Calculated properties

compound & functional & remark & result \\
\hline
Y3Si5 on Si(001), with segregated Sb & r2SCAN with HSE06 band edges & this method failed its lab check & ΦBn 0.50 eV; ΦBp 0.62 eV \\
rhombohedral MgAl₂Se₄ (0001) covered by fcc Al (111) & r2SCAN+rVV10 with HSE06 band edges & this method failed a lab check: a barrier's change between two metals on one substrate & ΦBn 0.55 eV; ΦBp 1.41 eV \\
cubic BP (110) covered by monoclinic Pt₅Se₄ (001) & r2SCAN+rVV10 with HSE06 band edges & this method failed a lab check: a barrier's change between two metals on one substrate & ΦBn 1.15 eV; ΦBp 0.80 eV \\
Ti₂AlC/GaN (000-1) & r2SCAN with HSE06 band edges & this method failed its lab check & ΦBn 0.45 eV; ΦBp 2.70 eV \\
Fm-3m Cu(111) on Imma Ca3GeO(121) & r2SCAN+rVV10 with HSE06 band edges & this method failed a lab check: a barrier's change between two metals on one substrate & ΦBn 0.98 eV; ΦBp -0.37 eV \\
W₂B/F-terminated diamond (100) & r2SCAN with HSE06 band edges & this method failed its lab check & ΦBn 0.78 eV; ΦBp 4.52 eV \\
Lu/GaAs (100) & r2SCAN with HSE06 band edges & this method failed a lab check: a barrier's change between two contacts on one III–V crystal; this method failed a lab check: a barrier's change between two nitrides or other such compounds on Si or Ge & ΦBn 0.12 eV; ΦBp 1.11 eV \\
TiSi₂/ZnSe (001) & r2SCAN with HSE06 band edges & this method failed a lab check: a barrier's change between two contacts on one III–V crystal; this method failed a lab check: a barrier's change between two nitrides or other such compounds on Si or Ge & ΦBn 0.80 eV; ΦBp 1.49 eV \\
Ti₂AlN/AlGaN₂ (0001) & r2SCAN with HSE06 band edges & this method failed its lab check & ΦBn 2.35 eV; ΦBp 1.83 eV \\
orthorhombic As₂O₅ (100) covered by tetragonal TaAs (001) & r2SCAN+rVV10 with HSE06 band edges & this method failed a lab check: a barrier's change between two metals on one substrate & ΦBn 0.09 eV; ΦBp 3.69 eV \\
rhombohedral NaRhO₂ (0001) covered by 413 MAX phase AlTi₄N₃ (0001) & r2SCAN+rVV10 with HSE06 band edges & this method failed a lab check: a barrier's change between two metals on one substrate & ΦBn 2.07 eV; ΦBp 1.17 eV \\
Ni₃Ge/CdSe (0001) & r2SCAN with HSE06 band edges & this method failed its lab check & ΦBn -0.44 eV; ΦBp 1.85 eV \\
Hf2Si on Si(001), with segregated Pt & r2SCAN with HSE06 band edges & this method failed its lab check & ΦBn 0.46 eV; ΦBp 0.66 eV \\
Cr₃Ge/GaN (000-1) & r2SCAN with HSE06 band edges & this method failed its lab check & ΦBn 0.76 eV; ΦBp 2.40 eV \\
Zr5Si3 on Si(110), with segregated N & r2SCAN with HSE06 band edges & this method failed its lab check & ΦBn 0.27 eV; ΦBp 0.85 eV \\
TiN(001) on SrO(001) (rock salt structure) & r2SCAN+rVV10 with HSE06 band edges & - & ΦBn 1.37 eV \\